Computed values

With r2SCAN+rVV10, we obtain for the reaction GaCl3 → GaCl2* + Cl* at a full inhibitor layer of aniline (bound by aniline + OH* → C6H6N* + H2O; 4.5 per nm²) on amorphous Al2O3 with 7.2 OH per nm² (1.11 nm² cell) (remark: one patch of a glass that a learned potential made; the slab has a lower form) a length of the reacting Ga–O bond in the transition-state structure of 2.35 Å, a length of the reacting Cl–Al bond in the transition-state structure of 2.98 Å, a length of the reacting Ga–Cl bond in the transition-state structure of 2.21 Å and a length of the reacting O–Al bond in the transition-state structure of 1.78 Å.